{"formula": "bare Mo(110) versus amorphous SiO2 with 4.1 OH per nm²", "case": "initial uptake of tetrakis(dimethylamido)molybdenum after the inhibitor acetic acid (100 Pa; a full layer wherever it stays), precursor at 10 Pa", "xc": "transition-state theory on rev-vdW-DF2//r2SCAN+rVV10 (no better than guessing on published processes)", "remark": "this method missed its lab check on sticking probabilities; first steps on ideal surfaces, not a film's selectivity; one patch of a glass that a learned potential made; the limits are for a further step that takes 1 s or no time; the slab has a lower form; this approach missed its lab check on selectivity; uptake on SiO2 is rough", "minimum log10 ratio of the uptake rate on Mo(110) to that on SiO2 at 150 °C": -0.1, "log10(uptake rate on Mo(110) / uptake rate on SiO2) at 150 °C, upper limit": 3.6}